Computed values

## Ni-Pd compound NiPd (Pm3̄m)
DFT-r2SCAN results
volume per atom: 13.0 Å³/atom